Within r²SCAN+rVV10, anatase TiO2 with 2 Ga for Ti and 2 Cl for O in 8 formula units (lowest arrangement found, stress-free, space group P21) (remark: not checked against measurements; the anatase cell is probably only metastable) is found to have a lattice constant along the shortest axis of 3.810 Å, a median of the lattice constants a, b and c of 3.810 Å, a maximum lattice parameter of 10.504 Å, a volume per formula unit of 37.99 Å³ and a maximum displacement from an ideal lattice site of 0.72 Å.

Within r²SCAN+rVV10, Hf-substituted brookite TiO₂ (3 Hf replacing Ti per 8 formula units) (P1, one SQS, σ_ij = 0) (remark: not checked against measurements; the brookite cell's phonons weren't tested) is found to have a lattice constant along the shortest axis of 5.245 Å, a median of the lattice constants a, b and c of 5.551 Å, a maximum lattice parameter of 9.460 Å, a volume per formula unit of 34.43 Å³ and a maximum displacement from an ideal lattice site of 0.20 Å.

Within r²SCAN+rVV10, α-PbO2-type TiO2 with 2 N for O and 1 O vacancy in 8 formula units (lowest arrangement found, stress-free, space group P1) (remark: not checked against measurements; the α-PbO2-type cell is partly reconstructed; the α-PbO2-type cell's phonons weren't tested) is found to have a lattice constant along the shortest axis of 4.869 Å, a median of the lattice constants a, b and c of 4.961 Å, a maximum lattice parameter of 5.018 Å, a volume per formula unit of 29.78 Å³ and a maximum displacement from an ideal lattice site of 1.30 Å.

Within r²SCAN+rVV10, corundum Al2O3 (R3̄c, cell relaxed at zero pressure) (remark: not checked against measurements; the corundum cell's phonons weren't tested) is found to have a lattice constant along the shortest axis of 4.750 Å, a median of the lattice constants a, b and c of 4.750 Å, a maximum lattice parameter of 12.963 Å, a volume per formula unit of 42.21 Å³ and a maximum displacement from an ideal lattice site of 0.00 Å.

Within r²SCAN+rVV10, brookite TiO2 with 3 Zr for Ti in 8 formula units (one quasi-random cell, stress-free, space group P1) (remark: not checked against measurements; the brookite cell is partly reconstructed; the brookite cell's phonons weren't tested) is found to have a lattice constant along the shortest axis of 5.180 Å, a median of the lattice constants a, b and c of 5.475 Å, a maximum lattice parameter of 9.640 Å, a volume per formula unit of 34.15 Å³ and a maximum displacement from an ideal lattice site of 0.65 Å.

α-PbO₂-type TiO₂ with 2 Y substituted for Ti and 1 O vacancy per 16 formula units (most stable configuration found, fully relaxed cell, P1 symmetry) was studied in r²SCAN+rVV10 (remark: not checked against measurements; the α-PbO2-type cell is partly reconstructed; the α-PbO2-type cell's phonons weren't tested), where its lattice constant along the shortest axis equals 4.698 Å, its median of the lattice constants a, b and c equals 4.993 Å, its maximum lattice parameter equals 5.410 Å, its volume per formula unit equals 31.66 Å³ and its maximum displacement from an ideal lattice site equals 0.99 Å.

4H hexagonal NaNbO3 (stress-free, space group Cc) was studied in r²SCAN+rVV10 (remark: not checked against measurements; functionals give different forms of the 4H hexagonal cell; the 4H hexagonal cell's phonons weren't tested), where its lattice constant along the shortest axis equals 5.634 Å, its median of the lattice constants a, b and c equals 5.634 Å, its maximum lattice parameter equals 9.703 Å, its volume per formula unit equals 65.66 Å³ and its maximum displacement from an ideal lattice site equals 1.16 Å.

Within r²SCAN+rVV10, a brookite TiO₂ supercell of 16 formula units with 2 Ti replaced by La and 1 O removed (most stable configuration found, fully relaxed cell, P1 symmetry) (remark: not checked against measurements; the brookite cell is partly reconstructed; the brookite cell's phonons weren't tested) is found to have a lattice constant along the shortest axis of 5.216 Å, a median of the lattice constants a, b and c of 5.392 Å, a maximum lattice parameter of 9.589 Å, a volume per formula unit of 33.70 Å³ and a maximum displacement from an ideal lattice site of 1.19 Å.

an anatase TiO₂ supercell of 8 formula units with 1 Al and 1 Sb substituting for Ti (most stable configuration found, cell and ions fully relaxed, P4̄2m symmetry) was studied in r²SCAN+rVV10 (remark: not checked against measurements), where its lattice constant along the shortest axis equals 3.765 Å, its median of the lattice constants a, b and c equals 3.765 Å, its maximum lattice parameter equals 9.614 Å, its volume per formula unit equals 34.06 Å³ and its maximum displacement from an ideal lattice site equals 0.06 Å.

the hexagonal 4H polymorph of BiScO₃ (P31c, cell relaxed at zero pressure) was studied in r²SCAN+rVV10 (remark: not checked against measurements; the 4H hexagonal cell's phonons weren't tested), where its lattice constant along the shortest axis equals 5.735 Å, its median of the lattice constants a, b and c equals 5.735 Å, its maximum lattice parameter equals 10.173 Å, its volume per formula unit equals 72.44 Å³ and its maximum displacement from an ideal lattice site equals 1.40 Å.

Within r²SCAN+rVV10, an anatase TiO₂ supercell of 8 formula units with 2 In and 2 Sb substituting for Ti (most stable configuration found, fully relaxed cell, P2221 symmetry) (remark: not checked against measurements) is found to have a lattice constant along the shortest axis of 3.868 Å, a median of the lattice constants a, b and c of 3.868 Å, a maximum lattice parameter of 10.062 Å, a volume per formula unit of 37.63 Å³ and a maximum displacement from an ideal lattice site of 0.18 Å.

ilmenite-type NdGaO3 (stress-free, space group R-3) was studied in r²SCAN+rVV10 (remark: not checked against measurements; the ilmenite-type cell's phonons weren't tested), where its lattice constant along the shortest axis equals 5.429 Å, its median of the lattice constants a, b and c equals 5.429 Å, its maximum lattice parameter equals 14.902 Å, its volume per formula unit equals 63.41 Å³ and its maximum displacement from an ideal lattice site equals 0.15 Å.